Simulation summary

r²SCAN+rVV10 run on gold (111)/diyttrium carbide (0001) interface finished: work of separation = 3.61 J/m², shortest distance across = 2.91 Å, contact potential = 1.16 eV
r²SCAN+rVV10 run on Fm-3m CaF2(110) on Pnma SrTa2O6(100) finished: work of separation = 1.10 J/m², shortest distance across = 2.29 Å, interface dipole = -0.308 eV
r²SCAN+rVV10 run on indium monoselenide (0001) (P-6m2)/bismuth oxyiodide (001) interface finished: work of separation = 0.201 J/m², shortest distance across = 3.76 Å, interface dipole = 0.0156 eV
r²SCAN+rVV10 run on Fm-3m LiCl(100) on F-43m InP(100) finished: work of separation = 0.283 J/m², shortest distance across = 2.68 Å, interface dipole = -0.226 eV
r²SCAN+rVV10 run on magnesium (0001)/magnesium diboride (0001) interface finished: work of separation = 3.72 J/m², shortest distance across = 2.35 Å, contact potential = -1.70 eV
r²SCAN+rVV10 run on Fm-3m SrS(100) on F-43m NbRuSb(110), fit 2 finished: work of separation = 0.922 J/m², shortest distance across = 2.66 Å, interface dipole = -1.52 eV
r²SCAN+rVV10 run on P42/mnm IrO2(110) on Fm-3m NaI(100) (remark: this method failed a lab check: work of separation) finished: work of separation = 0.839 J/m²
r²SCAN+rVV10 run on cubic cadmium selenide (110)/cuprous chromite (1-102) interface, lattice match 2 finished: work of separation = 0.884 J/m², shortest distance across = 2.43 Å, interface dipole = 0.461 eV
r²SCAN+rVV10 run on indium nitride (11-20)/orthorhombic barium titanate (010) interface finished: work of separation = 1.28 J/m², shortest distance across = 2.09 Å, interface dipole = 0.599 eV
r²SCAN+rVV10 run on copper aluminum disulfide (110)/Si3Ge (112) [diamond structure (110)] interface finished: work of separation = 1.90 J/m², shortest distance across = 2.25 Å, interface dipole = -0.202 eV
r²SCAN+rVV10 run on I-42d ZnSnP2(110) on P-4m2 InGaP2(100) [zincblende (110)] finished: work of separation = 1.88 J/m², shortest distance across = 2.35 Å, interface dipole = -0.103 eV
r²SCAN+rVV10 run on zinc gallate (111)/zinc orthostannate (011) [spinel (111)] interface, lattice match 2 finished: work of separation = 2.02 J/m², shortest distance across = 1.79 Å, interface dipole = -1.17 eV
r²SCAN+rVV10 run on lithium sulfide (110)/hexagonal gallium nitride (11-20) interface finished: work of separation = 0.992 J/m², shortest distance across = 1.95 Å, interface dipole = -1.03 eV
r²SCAN+rVV10 run on zinc orthostannate (001) [spinel (100)]/monoclinic gallium oxide (100) interface finished: work of separation = 2.14 J/m², shortest distance across = 1.92 Å, interface dipole = -0.163 eV
r²SCAN+rVV10 run on IrGe (011)/aluminum nitride (11-20) interface (remark: this method failed a lab check: work of separation) finished: work of separation = 1.84 J/m²
r²SCAN+rVV10 run on iridium (100)/orthorhombic strontium zirconate (010) interface (remark: this method failed a lab check: work of separation) finished: work of separation = 1.94 J/m²